DFT results

r2SCAN with HSE06 band edges run on orthorhombic Mg2GeSe4 (No. 62), antisite Ge on the Se sublattice, Wyckoff 8d, x = 0.17, y = 0.52, z = 0.25 finished: (1-/2-) charge transition level above the VBM = 2.13 eV, (1-/2-) charge transition level below the CBM = 0.29 eV
r²SCAN run on 4H-carborundum (No. 186), F–Ti complex (F_{i}–Ti_{Si}) finished: (1+/1-) charge transition level above the VBM = 0.80 eV
r²SCAN run on fluorite calcium difluoride, Na–La complex (Na_{Ca}–La_{Ca}) (remark: the host may rearrange around La_Ca–Na_Ca(-2)) finished: (1-/2-) charge transition level above the VBM = 8.05 eV
r2SCAN+rVV10 with HSE06 band edges run on tetragonal digallium pentatelluride (No. 87), As on the Te site, 8h position, fractional coordinates 0.19, 0.33, 0 finished: acceptor ionization energy (0/1-) = 0.01 eV, (0/1-) charge transition level below the CBM = 1.50 eV